triclinic BaSrYNbO6 (P-1, no. 2), electrons in the conduction band | r2SCAN + SOC | 900 K Seebeck coefficient when doped to 1e+18 carriers per cubic centimeter: -770 uV/K | 900 K Seebeck coefficient when doped to 1e+19 carriers per cubic centimeter: -571 uV/K | 900 K Seebeck coefficient when doped to 1e+20 carriers per cubic centimeter: -374 uV/K | 900 K Seebeck coefficient when doped to 1e+21 carriers per cubic centimeter: -183 uV/K
Ba2MgAs2 (Cmc21) | r2SCAN+rVV10 and r2SCAN | average longitudinal optical (LO) phonon energy: 23 meV
monoclinic Ca2Pd3O8 (C2/m, no. 12) | r²SCAN | 1D u_rms(Ca) at 298 K: 0.079 Å | 1D u_rms(Pd) at 298 K: 0.062 Å | 1D u_rms(O) at 298 K: 0.082 Å
Ga7AlP8 (F-43m), electrons | HSE06 + SOC | 600 K Seebeck coefficient when doped to 1e+18 carriers per cubic centimeter: -605 uV/K | 600 K Seebeck coefficient when doped to 1e+19 carriers per cubic centimeter: -407 uV/K | 600 K Seebeck coefficient when doped to 1e+20 carriers per cubic centimeter: -216 uV/K | 600 K Seebeck coefficient when doped to 1e+21 carriers per cubic centimeter: -87 uV/K
orthorhombic ZnBeSe2 (Pna2_1, no. 33) | r²SCAN | frequency ω of the strongest infrared-active mode: 446 cm^-1 | integrated intensity of the strongest infrared absorption band: 228 km/mol | total IR intensity: 1336 km/mol | highest LO frequency of the IR-active modes: 528 cm^-1
tetragonal Sr5Bi2O2 (P4/mmm, no. 123) | r2SCAN+rVV10 | 1D u_rms(Sr) at 298 K: 0.107 Å | 1D u_rms(Bi) at 298 K: 0.102 Å | 1D u_rms(O) at 298 K: 0.098 Å
Fe2V(PO4)3 (C2/c) | r2SCAN+U | 1D u_rms(Fe) at 0 K: 0.040 Å | 1D u_rms(V) at 0 K: 0.040 Å | 1D u_rms(P) at 0 K: 0.039 Å | 1D u_rms(O) at 0 K: 0.060 Å
tetragonal K2CaMgSb2 (P-4m2, no. 115) | r2SCAN+rVV10 | 1D u_rms(K) at 298 K: 0.165 Å | 1D u_rms(Ca) at 298 K: 0.116 Å | 1D u_rms(Mg) at 298 K: 0.125 Å | 1D u_rms(Sb) at 298 K: 0.117 Å
trigonal CaIrAsO6 (P-31c, no. 163) | r²SCAN (remark: has imaginary modes; without LO-TO splitting) | maximum zone-center phonon frequency (no LO-TO splitting): 723 cm^-1
tetragonal La2Ag2O2TeSe (P4mm, no. 99), valence-band holes | HSE06 + SOC | 900 K Seebeck coefficient when doped to 1e+18 carriers per cubic centimeter: 636 uV/K | 900 K Seebeck coefficient when doped to 1e+19 carriers per cubic centimeter: 440 uV/K | 900 K Seebeck coefficient when doped to 1e+20 carriers per cubic centimeter: 257 uV/K | 900 K Seebeck coefficient when doped to 1e+21 carriers per cubic centimeter: 126 uV/K
triclinic BiCuW2O8 (P-1, no. 2) | HSE06 + SOC | intrinsic Seebeck coefficient at 900 K: -703 uV/K
tetragonal CdIn2GeN4 (I-42m, no. 121), valence-band holes | r2SCAN + SOC (remark: The undoped crystal's own electrons and holes change the coefficient by 10 μV/K or more up to 10¹⁹ per cm³ at 600 K and up to 10²⁰ at 900 K, and the second set's often at heavier doping and lower temperature too. Those values, of which some even have their sign reversed, hang on the gap, and on giving electrons and holes the same relaxation time. r2SCAN usually makes a gap too narrow. HSE06 gives these bands a gap of 1.16 eV) | 900 K Seebeck coefficient when doped to 1e+18 carriers per cubic centimeter: -173 uV/K | 900 K Seebeck coefficient when doped to 1e+19 carriers per cubic centimeter: 64 uV/K | 900 K Seebeck coefficient when doped to 1e+20 carriers per cubic centimeter: 412 uV/K | 900 K Seebeck coefficient when doped to 1e+21 carriers per cubic centimeter: 234 uV/K
triclinic La2SiO4(CN2) (P-1, no. 2) | r²SCAN | static dielectric constant: 13.6
cubic Sr2AlRuO6 (Fm-3m, no. 225), at 600 K | r²SCAN | third- to second-order force ratio F_3/F_2 in percent at classical thermal displacements: 22 | four-phonon scattering as a percentage of all scattering of heat-carrying phonons: 26 | off-diagonal contribution to lattice thermal conductivity in percent: 21
orthorhombic Rb2TeSe2 (Cmc2_1, no. 36) | r2SCAN+rVV10 and r2SCAN (remark: signs depend on the cell's orientation) | piezoelectric polarisation per unit strain, e15: 0.47 C m⁻² | piezoelectric polarisation per unit strain, e24: -0.02 C m⁻² | piezoelectric polarisation per unit strain, e31: 0.49 C m⁻² | piezoelectric polarisation per unit strain, e32: 0.15 C m⁻² | piezoelectric polarisation per unit strain, e33: 0.55 C m⁻²
Yb2Sn2O7 (Fd-3m) | r²SCAN | calculated band gap: 0.76 eV